First-principles data

Within HSE06, MgZn2GaN3 (R3m) is found to have a theoretical band gap of 1.3 eV.